Computed values

Task: estimate the r2SCAN+D3(BJ)-ATM result for Ta_Ti (site 2 of 2) in InTi4C2P in P-6m2 (1 in 16).
Answer: average DOS within approximately ±0.4 eV of the Fermi level 0.418 states/eV per atom

Task: estimate the r²SCAN result for a (010)-oriented film of ZnSc3Mg (about 10 Å thick ({001} on the underlying tetragonal axes), with Li for the outermost Sc).
Answer: average DOS within approximately ±0.2 eV of the Fermi level 0.702 states/eV per atom

Q: What does PBEsol give for the (110) surface of Heusler GaCu2Sc in Fm-3m (10.8 Å film)?
A: The vacuum work function is 3.95 eV.

Task: estimate the r²SCAN result for neutral Vac_Si in Cu2BaSi in R-3m (32-atom cell).
Answer: mean outward relaxation of the nearest neighbours around the defect 0.024 Å and largest displacement magnitude among host-lattice atoms 0.093 Å

Task: estimate the HSE06 result for lanthanum titanium trioxide in R-3c.
Answer: average DOS within approximately ±0.4 eV of the Fermi level 0.348 states/eV per atom

Task: estimate the r²SCAN result for Fe substituting for Be in BeCu in Pm-3m (1 in 16).
Answer: lattice constant a 2.691 Å, mean dopant-site bond length (CN = 8) 2.401 Å and ΔV_atom/V_atom 1.976 %

Task: estimate the PBEsol+DMFT result for the (101) surface of NbSn2 in I4/mcm (4.3 Å film).
Answer: maximum PM-phase persistent d-shell moment 0.171 μ_B, largest instantaneous d-shell magnetic moment 1.770 μ_B and quasiparticle mass renormalization 1.106

Task: estimate the PBEsol+DMFT result for O_N in Ga2V3N in P4_132 (1 in 4).
Answer: maximum PM-phase persistent d-shell moment 0.280 μ_B and largest instantaneous d-shell magnetic moment 1.867 μ_B

Task: estimate the HSE06 result for neutral Hf_Ir in PdIrHfSc in F-43m (32-atom cell).
Answer: average DOS within approximately ±0.4 eV of the Fermi level 0.605 states/eV per atom

Task: estimate the optB88-vdW result for InAuZr in F-43m.
Answer: calculated bandgap energy 0.54 eV

Q: What does r²SCAN give for neutral In_Fe in In2FeO4 in I4_1/amd (28-atom cell)?
A: The mean outward relaxation of the nearest neighbours around the defect is 0.059 Å and the largest displacement magnitude among host-lattice atoms is 0.059 Å.

Q: What does r²SCAN give for neutral Te_Pd in Pd3Te8 in R-3 (33-atom cell)?
A: The average DOS within approximately ±0.4 eV of the Fermi level is 0.507 states/eV per atom.

Task: estimate the HSE06 result for Sn_In (next to 4 As) in AlIn4N2As3 in Cm (1 in 12).
Answer: energy of substitution 0.29 eV

Q: What does r2SCAN+D3(BJ)-ATM give for PdSi7O16 in P1 (middle pair)?
A: The total spin magnetic moment of the cell is 2 μ_B and the maximum site-projected spin moment is 0.749 μ_B.

Q: What does PET-OMAD-S (machine-learned potential) give for ZnPt2ScLa in I-4m2?
A: The formation energy is -0.97 eV per atom.

Q: What does r²SCAN give for ZrHf5N5 in C2/m?
A: The average DOS within approximately ±0.4 eV of the Fermi level is 0.345 states/eV per atom.

Q: What does MS-PBEl give for ordered Si0.5Ge0.5 in Pmma?
A: The calculated widest gap in the density of states around EF is 0.632 eV and the calculated E_LUMO − E_HOMO is 0.632 eV.
Experiment gives Si0.5Ge0.5 (alloy, amorphous) an optical gap of 1.45 eV (film, hydrogenated a-Si,Ge:H, about 50 at.% Ge, glow discharge, Tauc plot).

Task: estimate the HISS result for the (100) surface of orthorhombic lanthanum disulfide (12.1 Å film).
Answer: calculated bandgap energy 1.54 eV

Task: estimate the BLYP result for ZnAl3Au2Sc3 in Cm (remark: doubtful: it includes the strain energy of another functional's geometry).
Answer: formation energy -0.65 eV per atom

Task: estimate the r2SCAN+D3(BJ)-ATM result for TiV2O5 in Cmcm (remark: doubtful: it includes the strain energy of another functional's geometry).
Answer: formation energy -2.89 eV per atom

Task: estimate the HSE06 result for the (101) surface of ZnTi in P4/mmm (9.0 Å film).
Answer: average DOS within approximately ±0.2 eV of the Fermi level 0.823 states/eV per atom

Task: estimate the HSE12s result for the (010) surface of GaInTe3 in Cc (19.2 Å film).
Answer: calculated bandgap energy 1.62 eV

Task: estimate the r²SCAN result for neutral Sb_Co in CoMn2Sb in F-43m (32-atom cell) (remark: doubtful: the cell may not be fully relaxed).
Answer: mean outward relaxation of the nearest neighbours around the defect 0.160 Å and largest displacement magnitude among host-lattice atoms 0.257 Å

Q: What does PBEsol give for ordered CaAuMg1.5Zn0.5Ga in C2?
A: The formation energy is -0.47 eV per atom.

Q: What does MS1 give for SrAg2SbAs in P4/nmm (remark: doubtful)?
A: The average DOS within approximately ±0.2 eV of the Fermi level is 0.395 states/eV per atom.

Q: What does r2SCAN+SOC give for a neutral Bi vacancy (site 2 of 2) in Sc4AsBi3 in Cmmm (32-atom cell, from the pure elements) (remark: doubtful: it includes the strain energy of another functional's geometry)?
A: The defect formation energy is 2.82 eV.

Task: estimate the PBEsol result for As_Se (site 2 of 3) in Zn6SSe5 in Pmm2 (1 in 10).
Answer: energy of substitution 1.99 eV

Q: What does PBEsol give for the (110) surface of Mo2Ti3WC6 in C2/m (8.6 Å film)?
A: The average DOS within approximately ±0.2 eV of the Fermi level is 0.427 states/eV per atom.

Q: What does LDA give for the (110) surface of ZnAgYLa in F-43m (12.9 Å film)?
A: The average DOS within approximately ±0.2 eV of the Fermi level is 1.115 states/eV per atom.

Task: estimate the HSE06 result for the (100) surface of RbICl in P-1 (13.7 Å film).
Answer: calculated bandgap energy 2.96 eV

Task: estimate the PBEsol result for Al4Ga3P2As5 in I-4m2.
Answer: calculated widest gap in the density of states around EF 1.213 eV and calculated E_LUMO − E_HOMO 1.213 eV

Q: What does r²SCAN give for the (110) surface of AlCuRhHf in F-43m (4.4 Å film)?
A: The specific surface energy is 1.79 J/m^2.